DFT results

GGA-PBEsol gives trigonal Ga3Al3P4As2 (P3m1, trigonal) a transverse sound velocity vt of the polycrystalline aggregate of 3.542 km/s and a θD from elastic constants of 424.1 K. r²SCAN predicts that ZrRhPdPt (Pmmm) has a transverse sound velocity vt of the polycrystalline aggregate of 2.819 km/s and a θD from elastic constants of 373.4 K.